First-principles data

With r2SCAN shifted to the HSE06 gap, we obtain for TlCu(SeO4)2 (No. 148) a computed excess of the optical onset over the energy gap of 0.00 eV, a direct absorption onset at α = 10 μm⁻¹ of 1.74 eV, a 589 nm absorption coefficient due to k-conserving transitions of 3.5 per μm and a theoretical maximum power conversion efficiency of a 0.5 μm thick solar cell from direct absorption of 31.4 %. Calculations on CsMn2O4 (No. 59) with r2SCAN+U shifted to the HSE06 gap yield a computed excess of the optical onset over the energy gap of 0.46 eV, a direct absorption onset at α = 10 μm⁻¹ of 4.07 eV, a 589 nm absorption coefficient due to k-conserving transitions of 0.00 per μm and a theoretical maximum power conversion efficiency of a 0.5 μm thick solar cell from direct absorption of 5.8 %.